First-principles data

Compound & Case & Functional & d(Sc–F) [Å] & Sc–Cl distance (center to ligand) [Å] & Cl–Sc–Cl angle [deg] & Smallest Cl–Sc–F bond angle [deg] & ∠(Cl–Sc–F)_max [deg] \\
\hline
gaseous ScFCl2⁻ & doublet, anion of: dichlorofluoroscandium & ωB97X-D3(BJ) & 1.907 & 2.411 & 123 & 118 & 119 \\